[PBEsol on HSE06 geometries] ZrSiO4 in I41/amd, Y on Zr's site, charge +1, spin 1, about C1 symmetry, nucleus: O with 1 Si at 1.66 Å and 2 Zr at 2.22 to 2.29 Å, 6.87 Å from the atom with the most spin (remark: the sign means little, as η is near 1): eQV_zz/h at the ¹⁷O nucleus = 3.26 MHz
[r2SCAN on HSE06 geometries] rutile GeO2 in P42/mnm, Ga on Ge's site next to Ga on Ge's site, charge 0, spin 1, about Cs symmetry, nucleus: O with 3 Ge at 1.89 to 1.90 Å, 4.9 Å from the atom with the most spin, mean of 2 alike: eQV_zz/h at the ¹⁷O nucleus = 7.11 MHz, net spin within the atom's Voronoi cell = 0.043 electrons
[r2SCAN on HSE06 geometries] MgO, titanium–fluorine defect pair (Ti_Mg–F_O), charge +1, spin 1, about C4v symmetry, nucleus: O with 5 Mg at 2.09 to 2.14 Å and 1 Ti at 2.13 Å, 2.13 Å from the atom with the most spin, mean of 4 alike: eQV_zz/h at the ¹⁷O nucleus = 0.40 MHz, net spin within the atom's Voronoi cell = 0.035 electrons
[r2SCAN on HSE06 geometries] HfO₂ in No. 29, magnesium–carbon defect pair (Mg_Hf–C_O), charge +1, spin 1/2, on the O site with 3 Hf at a mean 2.10 Å, about C1 symmetry, nucleus: O with 4 Hf at 2.09 to 2.29 Å, 2.59 Å from the atom with the most spin (remark: the electron may be partly the host's own): eQV_zz/h at the ¹⁷O nucleus = -1.28 MHz, net spin within the atom's Voronoi cell = 0.025 electrons
[r2SCAN on HSE06 geometries] ZnO, gallium–silver defect pair (Ga_Zn–Ag_Zn), charge +1, spin 1/2, about C1 symmetry, nucleus: O with 3 Zn at 1.97 to 1.99 Å and 1 Ag at 2.15 Å, 2.15 Å from the atom with the most spin: eQV_zz/h at the ¹⁷O nucleus = -3.04 MHz, net spin within the atom's Voronoi cell = 0.197 electrons
[r2SCAN on HSE06 geometries] sapphire (Al₂O₃), selenium substitutional on oxygen (Se_O), charge +1, spin 1/2, about C2 symmetry, nucleus: O with 4 Al at 1.83 to 1.98 Å, 2.92 Å from the atom with the most spin, mean of 2 alike (remark: this charge is never the stable one): eQV_zz/h at the ¹⁷O nucleus = -2.48 MHz, net spin within the atom's Voronoi cell = 0.013 electrons
[r2SCAN on HSE06 geometries] monoclinic ZrO2 in P21/c, Ge on Zr's site next to Ta on Zr's site, charge 0, spin 1/2, about C1 symmetry, nucleus: O with 1 Ge at 1.84 Å and 2 Zr at 2.07 to 2.17 Å, 1.84 Å from the atom with the most spin (remark: this charge is never the stable one): eQV_zz/h at the ¹⁷O nucleus = -3.75 MHz, net spin within the atom's Voronoi cell = 0.080 electrons
[r2SCAN on HSE06 geometries] bixbyite Y₂O₃, nitrogen–nitrogen defect pair (N_O–N_O), charge +2, spin 1, about C2 symmetry, nucleus: O with 4 Y at 2.17 to 2.36 Å, 4.66 Å from the atom with the most spin, mean of 2 alike: eQV_zz/h at the ¹⁷O nucleus = -0.84 MHz, net spin within the atom's Voronoi cell = 0.005 electrons
[PBEsol on HSE06 geometries] ZrHfO₄ in No. 7, tungsten–fluorine defect pair (W_Hf–F_O), polar orthorhombic phase, Hf and Zr in alternate (001) planes, charge -1, spin 1, on the O site with 2 Hf and 1 Zr at a mean 2.11 Å, about C1 symmetry, nucleus: O with 2 Zr at 1.99 to 2.10 Å and 1 W at 2.06 Å, 2.06 Å from the atom with the most spin (remark: the sign means little, as η is near 1): eQV_zz/h at the ¹⁷O nucleus = -1.74 MHz
[PBEsol on HSE06 geometries] alpha-quartz SiO₂ in No. 154, gallium–arsenic defect pair (Ga_Si–As_Si), charge -1, spin 1/2, about C1 symmetry, nucleus: O with 1 Si at 1.62 Å and 1 As at 1.88 Å, 1.88 Å from the atom with the most spin (remark: this charge is never the stable one; the sign means little, as η is near 1): eQV_zz/h at the ¹⁷O nucleus = 4.90 MHz
[HSE] rutile TiO₂ in No. 136, iridium substitutional on titanium (Ir_Ti), charge +1, spin 1, about D2h symmetry, nucleus: O with 3 Ti at 1.88 to 1.99 Å, 5.39 Å from the atom with the most spin, mean of 4 alike (remark: the sign means little, as η is near 1): eQV_zz/h at the ¹⁷O nucleus = 1.75 MHz, electric field gradient asymmetry parameter = 0.94
[DD-PBE0 on HSE06 geometries] antiferrodistortive TiSrO₃, osmium substitutional on titanium (Os_Ti), charge +2, spin 1, about C1 symmetry, nucleus: O with 1 Os at 1.88 Å, 1 Ti at 2.12 Å and 2 Sr at 2.71 to 2.79 Å, 1.88 Å from the atom with the most spin, mean of 2 alike (remark: some of the distortion may be the host's own; the sign means little, as η is near 1): eQV_zz/h at the ¹⁷O nucleus = -2.85 MHz
[PBEsol on HSE06 geometries] hexagonal La2O3 in P-3m1, Ti on La's site, charge 0, spin 1/2, about Cs symmetry, nucleus: O with 1 Ti at 1.98 Å and 3 La at 2.36 to 2.37 Å, 1.98 Å from the atom with the most spin (remark: the sign means little, as η is near 1): eQV_zz/h at the ¹⁷O nucleus = -1.77 MHz
[r2SCAN on HSE06 geometries] β-Ga₂O₃, iridium substitutional on gallium (Ir_Ga), charge +1, spin 1/2, on the Ga site with 6 O at a mean 2.00 Å, about Cs symmetry, nucleus: O with 3 Ga at 1.91 to 2.14 Å and 1 Ir at 1.99 Å, 1.99 Å from the atom with the most spin: eQV_zz/h at the ¹⁷O nucleus = 3.41 MHz, net spin within the atom's Voronoi cell = 0.033 electrons
[DD-PBE0 on HSE06 geometries] Ge, oxygen–nitrogen defect pair (Oᵢ–N_Ge), at the measured lattice, charge 0, spin 1/2, about C1 symmetry, nucleus: O with 2 Ge at 1.77 to 1.80 Å, part of the defect, 3.48 Å from the atom with the most spin: eQV_zz/h at the ¹⁷O nucleus = -6.55 MHz, net spin within the atom's Voronoi cell = 0.008 electrons
[r2SCAN on HSE06 geometries] rutile SnO₂ in No. 136, nitrogen–gallium defect pair (N_O–Ga_Sn), charge -1, spin 1/2, about C2v symmetry, nucleus: O with 3 Sn at 2.06 to 2.08 Å, 2.97 Å from the atom with the most spin, mean of 4 alike: eQV_zz/h at the ¹⁷O nucleus = 6.24 MHz, net spin within the atom's Voronoi cell = 0.012 electrons